DFT results

## porous organosilicate glass (SiCOH) with two methyl groups to three Si (modelled as Si27C18O45H54), reaction Si-O + NH3 → Si-NH2 + H-O of one molecule with one Si-O bond, at one 1.63 Å bond picked for a low product, with the attacked Si bonded to 3 O and 1 C, and the leaving O to 2 Si at an angle of 138° to the bond
transition-state theory on r²SCAN+rVV10 results
remark: not checked against measurements; the glass is a bond-switching model; no tunnelling or back reaction
log10 of the pre-exponential factor in s⁻¹ at 25 °C, including the zero-point contribution: 11.0
log10 of the reaction rate constant k in s⁻¹ at 400 °C, starting from the molecular precursor state beside the bond: -1.9
log10(r/s⁻¹) for the per-bond rate r at 400 °C and an equilibrium gas pressure of 1 bar: -4.7
log10 of the pre-exponential factor in s⁻¹ at 400 °C, including the zero-point contribution: 10.8
log10 of the reaction rate constant k in s⁻¹ at 900 °C, starting from the molecular precursor state beside the bond: 3.4
log10(r/s⁻¹) for the per-bond rate r at 900 °C and an equilibrium gas pressure of 1 bar: -0.1

## organosilicate glass (SiCOH) with CH3/Si = 1/3 (Si30C10O55H30 model), reaction Si-CH3 + H2O → Si-OH + CH4 of one molecule with one Si-CH3 bond, attack on Si bonded to 3 O and 1 C, cleaving one 1.83 Å bond to C that carries 3 H and 1 Si, at 109°, 111° and 113° to that bond, site chosen for low TS energy
transition-state theory on r²SCAN+rVV10 results
remark: not checked against measurements; the glass is a bond-switching model; no tunnelling or back reaction
log10 of the pre-exponential factor in s⁻¹ at 25 °C, including the zero-point contribution: 13.0
log10 of the reaction rate constant k in s⁻¹ at 400 °C, starting from the molecular precursor state beside the bond: -1.5
log10(r/s⁻¹) for the per-bond rate r at 400 °C and an equilibrium gas pressure of 1 bar: -5.6
log10 of the pre-exponential factor in s⁻¹ at 400 °C, including the zero-point contribution: 11.7
log10 of the reaction rate constant k in s⁻¹ at 900 °C, starting from the molecular precursor state beside the bond: 3.7
log10(r/s⁻¹) for the per-bond rate r at 900 °C and an equilibrium gas pressure of 1 bar: -1.1

## hydrogenated a-SiCN containing 39 atom % H (Si36N22C28H54 supercell), reaction Si-CH3 + H2 → Si-H + CH4 of one molecule with one Si-CH3 bond, one site picked for a low-lying product, d(Si–C) = 1.85 Å, attacked Si bound to 2 N + 2 C, leaving C to 3 H + 1 Si, ∠Si–C–X = 108°, 110°, 114°
transition-state theory on r²SCAN+rVV10 results
remark: not checked against measurements; the glass is a bond-switching model; other bonds change too; no tunnelling or back reaction
log10 of the pre-exponential factor in s⁻¹ at 900 °C, including the zero-point contribution: 10.2

## glassy Si2N2O, reaction Si-O + H2O → Si-OH + H-O of one molecule with one Si-O bond, cleavage of one 1.67 Å bond chosen for a low-lying product, between an attacked Si bonded to 2 O and 2 N and a leaving O bridging 2 Si at an angle of 89°
transition-state theory on r²SCAN+rVV10 results
remark: not checked against measurements; a learned potential made the glass; the highest of 2 saddles; no tunnelling or back reaction
log10 of the pre-exponential factor in s⁻¹ at 900 °C, including the zero-point contribution: 13.7

## organosilica glass (SiCOH) with equimolar CH3 and Si (model composition Si22C22O33H66), reaction Si-O + HF → Si-F + H-O of one molecule with one Si-O bond, one representative site, d(Si–O) = 1.63 Å, ∠Si–O–Si = 148°, attacked Si bound to 3 O + 1 C, leaving O to 2 Si
transition-state theory on r²SCAN+rVV10 results
remark: not checked against measurements; the glass is a bond-switching model; a higher saddle may lie on the way; no tunnelling or back reaction
log10 of the pre-exponential factor in s⁻¹ at 900 °C, including the zero-point contribution: 12.3

## F-doped silicon oxide (SiOF) with 7 at.% F (amorphous Si36F8O68 model), reaction Si-F + H2O → Si-OH + HF of one molecule with one Si-F bond, one bond (1.58 Å) selected as representative, nearest neighbors of the attacked Si: F 1.58 Å, O 1.60 Å, O 1.60 Å, O 1.63 Å, leaving F bonded to 1 Si
transition-state theory on r²SCAN+rVV10 results
remark: not checked against measurements; the glass is a bond-switching model; no tunnelling or back reaction
log10 of the pre-exponential factor in s⁻¹ at 25 °C, including the zero-point contribution: 12.9
log10 of the reaction rate constant k in s⁻¹ at 400 °C, starting from the molecular precursor state beside the bond: 1.5
log10(r/s⁻¹) for the per-bond rate r at 400 °C and an equilibrium gas pressure of 1 bar: -1.7
log10 of the pre-exponential factor in s⁻¹ at 400 °C, including the zero-point contribution: 12.0
log10 of the reaction rate constant k in s⁻¹ at 900 °C, starting from the molecular precursor state beside the bond: 5.7
log10(r/s⁻¹) for the per-bond rate r at 900 °C and an equilibrium gas pressure of 1 bar: 1.3

## borophosphosilicate glass (Si28B6P4O75, B:P:Si = 3:2:14), reaction P-O + H2 → P-H + H-O of one molecule with one P-O bond, one site chosen for a low-lying TS, bond length 1.58 Å, attacked P neighbors: 4 O, leaving O neighbors: 1 P + 1 Si, P–O–Si angle: 122°
transition-state theory on r²SCAN+rVV10 results
remark: not checked against measurements; the glass is a bond-switching model; the highest of 3 saddles; the H passes by way of another atom; a higher saddle may lie on the way; no tunnelling or back reaction
log10 of the pre-exponential factor in s⁻¹ at 900 °C, including the zero-point contribution: 10.4

## PSG with a cation fraction P/(P + Si) of 1/9 (model Si32P4O74), reaction P-O + HCl → P-Cl + H-O of one molecule with one P-O bond, for one 1.6 Å P–O bond chosen for its low-energy transition state, attacked P coordinated by 4 O, leaving O by 2 P, P–O–P angle 133°
transition-state theory on r²SCAN+rVV10 results
remark: not checked against measurements; the glass is a bond-switching model; other bonds change too; the highest of 2 saddles; rough, as the saddle's unstable mode wasn't resolved; a higher saddle may lie on the way; no tunnelling or back reaction
log10 of the pre-exponential factor in s⁻¹ at 900 °C, including the zero-point contribution: 11.9

## amorphous SiN:H network in which H makes up 20% of the atoms (Si44N62H26 cell), reaction Si-H + HBr → Si-Br + H2 of one molecule with one Si-H bond, one representative bond, length 1.48 Å, reacting Si center with 1 H and 3 N neighbors, departing H with 1 Si
transition-state theory on r²SCAN+rVV10 results
remark: not checked against measurements; the glass is a bond-switching model; no tunnelling or back reaction
log10 of the pre-exponential factor in s⁻¹ at 25 °C, including the zero-point contribution: 12.6
log10 of the reaction rate constant k in s⁻¹ at 400 °C, starting from the molecular precursor state beside the bond: 2.3
log10(r/s⁻¹) for the per-bond rate r at 400 °C and an equilibrium gas pressure of 1 bar: -8.5
log10 of the pre-exponential factor in s⁻¹ at 400 °C, including the zero-point contribution: 12.5
log10 of the reaction rate constant k in s⁻¹ at 900 °C, starting from the molecular precursor state beside the bond: 6.7
log10(r/s⁻¹) for the per-bond rate r at 900 °C and an equilibrium gas pressure of 1 bar: -2.6

## amorphous hydrogenated silicon carbide (a-SiC:H) containing 42 at.% hydrogen (Si40C44H60 model), reaction Si-CH3 + HCl → Si-Cl + CH4 of one molecule with one Si-CH3 bond, one representative site: d(Si–C) = 1.89 Å, attacked Si neighbors 4 C, leaving C neighbors 3 H + 1 Si, ∠Si–C–X = 111°, 111°, 112° from this bond
transition-state theory on r²SCAN+rVV10 results
remark: not checked against measurements; the glass is a bond-switching model; no tunnelling or back reaction
log10 of the pre-exponential factor in s⁻¹ at 25 °C, including the zero-point contribution: 13.1
log10 of the reaction rate constant k in s⁻¹ at 400 °C, starting from the molecular precursor state beside the bond: 7.4
log10(r/s⁻¹) for the per-bond rate r at 400 °C and an equilibrium gas pressure of 1 bar: -5.8
log10 of the pre-exponential factor in s⁻¹ at 400 °C, including the zero-point contribution: 12.8
log10 of the reaction rate constant k in s⁻¹ at 900 °C, starting from the molecular precursor state beside the bond: 9.6
log10(r/s⁻¹) for the per-bond rate r at 900 °C and an equilibrium gas pressure of 1 bar: -1.0

## amorphous SiO2 (low density), reaction Si-O + HF → Si-F + H-O of one molecule with one Si-O bond, for one 1.61 Å Si–O bond chosen for its low-energy transition state, attacked Si coordinated by 4 O, leaving O by 2 Si, Si–O–Si angle 125°
transition-state theory on r²SCAN+rVV10 results
remark: not checked against measurements; the glass is a bond-switching model; the highest of 2 saddles; no tunnelling or back reaction
log10 of the pre-exponential factor in s⁻¹ at 900 °C, including the zero-point contribution: 11.9

## amorphous SiOCN with 11% H (modelled as Si40O40N18C10H14), reaction Si-C + NH3 → Si-NH2 + H-C of one molecule with one Si-C bond, at one 1.88 Å bond picked as typical, with the attacked Si bonded to 2 O, 1 N and 1 C, and the leaving C to 2 H and 2 Si at angles of 106°, 106° and 129° to the bond
transition-state theory on r²SCAN+rVV10 results
remark: not checked against measurements; the glass is a bond-switching model; no tunnelling or back reaction
log10 of the pre-exponential factor in s⁻¹ at 25 °C, including the zero-point contribution: 14.3
log10 of the reaction rate constant k in s⁻¹ at 400 °C, starting from the molecular precursor state beside the bond: -3.1
log10(r/s⁻¹) for the per-bond rate r at 400 °C and an equilibrium gas pressure of 1 bar: -10.5
log10 of the pre-exponential factor in s⁻¹ at 400 °C, including the zero-point contribution: 13.1
log10 of the reaction rate constant k in s⁻¹ at 900 °C, starting from the molecular precursor state beside the bond: 3.5
log10(r/s⁻¹) for the per-bond rate r at 900 °C and an equilibrium gas pressure of 1 bar: -3.7

## amorphous Si42C10O64 cell representing H-free SiOC with 9 at.% C, reaction Si-O + HF → Si-F + H-O of one molecule with one Si-O bond, scission of one 1.7 Å bond chosen for its low-lying transition state, with 3 O and 1 C around the attacked silicon and 2 Si subtending 125° at the leaving oxygen
transition-state theory on r²SCAN+rVV10 results
remark: not checked against measurements; the glass is a bond-switching model; no tunnelling or back reaction
log10 of the pre-exponential factor in s⁻¹ at 900 °C, including the zero-point contribution: 12.0